DFT results

With DFT (r2SCAN), we obtain for the (010) facet of Ca2Ni (space group Pnma) (9.9 Å film) a workfunction of 3.0 eV.

Calculations on the (001) facet of Ba2Pb (space group Pnma) (15.9 Å film) with rev-vdW-DF2 yield a workfunction of 2.8 eV.

Calculations on the (110) facet of pyrite-type ZnO2 (3.4 Å film) with mTASK yield a calculated minimum direct band gap of 3.536 eV.

Calculations on BaPbHfZrO6 (space group F-43m) with DSH yield a calculated band gap E_g of 5.1 eV.

With TM, we obtain for the (11-20) facet of K2PbSnAs2 (space group P3m1) (8.4 Å film) an electron affinity χ of 2.6 eV.

Calculations on the Ti_{Zr} defect (7-fold site) in Zr5Te4 (space group I4/m) (1 in 15) with BEEF-vdW yield a density of states within about 0.4 eV of the Fermi energy of 0.708 states/eV per atom.

With DFT (PBEsol), we obtain for the Mg_{W} defect in WP2 (space group Cmc21) (1 in 12) a ΔE_sub of 1.8 eV.

Calculations on the (100) facet of ordered GaAs0.8Sb0.2 (space group I-4m2) (6.1 Å film) with HISS yield a calculated minimum direct band gap of 1.259 eV.

With OFR2, we obtain for CuAl8 (space group I4/mmm) a density of states within about 0.2 eV of the Fermi energy of 0.319 states/eV per atom.

With DFT (PBEsol), we obtain for Cu3AgO4 (space group Pmmm) a compression modulus of 146 GPa.

With PBEsol+U, we obtain for the (0001) facet of AmCl3 (space group P63/m) (6.2 Å film) (remark: doubtful) a density of states within about 0.2 eV of the Fermi energy of 0.466 states/eV per atom and a near-E_F spin polarization of 99.97 %.

With PBEsol+DMFT, we obtain for Sc4RhAg3 (space group P4/mmm) a calculated band gap E_g of 0.0 eV.

Calculations on the (110) facet of antifluorite Rb2O (space group Fm-3m) (14.2 Å film) with DFT (r2SCAN) yield an electron affinity χ of 1.0 eV.

With DFT (r2SCAN), we obtain for the C_{i}⁰ defect in Ir3Pt (space group I4/mmm) (32-atom cell) a density of states within about 0.4 eV of the Fermi energy of 1.030 states/eV per atom.

With optB88-vdW, we obtain for ordered CaAl3.5Ga0.5 (space group C222) (remark: doubtful: it includes the strain energy of another functional's geometry) a mixing enthalpy with respect to I4/mmm CaAl4 and I4/mmm CaGa4 of 6.135 meV atom⁻¹.

With hybrid DFT (HSE06), we obtain for the (0001) facet of ScZr3In3 (space group P63/m) (7.3 Å film) a calculated band gap E_g of 0.0 eV.

Calculations on ordered Hf0.5Ti1.5Mn (space group P4/mmm) with PET-OMat-S (machine-learned potential) yield a cell volume per atom of 15 Å³/atom.

Calculations on Sb substituting for In (site 3 of 3) in Pt3In2 (space group P63/mmc) (1 in 16) with hybrid DFT (HSE06) yield a ΔE_sub of 0.5 eV.

With r²SCAN+SOC, we obtain for the Ge_{In} defect in ScIn2Hf4N7 (space group C2/m) (1 in 4) a density of states within about 0.4 eV of the Fermi energy of 0.170 states/eV per atom.

With SG4, we obtain for the V_{Te}⁰ defect in a sheet of TeSe2 (36-atom cell) a calculated width of the largest electronic gap close to E_F of 0.689 eV and a calculated gap between the highest occupied and lowest unoccupied levels of 0.000 eV.

With TM, we obtain for the (010) facet of Ag2CdSiS3Te (space group Cm) (7.9 Å film) (remark: doubtful: it includes the strain energy of another functional's geometry) a specific surface energy of 0.4 J/m^2.

Calculations on WAu4 (space group I4/m) with DFT (PBEsol) yield a ΔH_f of 0.4 eV per atom.

With DFT (PBEsol), we obtain for ordered Ni2AlSi2.5Ge0.5 (space group P1) a density of states within about 0.4 eV of the Fermi energy of 0.214 states/eV per atom and a mixing enthalpy with respect to C2221 Ni2AlGe3 and C2221 Ni2AlSi3 of 4.158 meV atom⁻¹.

Calculations on the (11-20) facet of La3ZnN (space group R-3c) (10.6 Å film) with r²SCAN+D3(BJ) yield a density of states within about 0.2 eV of the Fermi energy of 0.761 states/eV per atom.